Calculated properties

Co2Pt3Cu in P4/mmm, (101) surface, 10.4 Å film
functional: HSE12
calculated band gap: 0.00 eV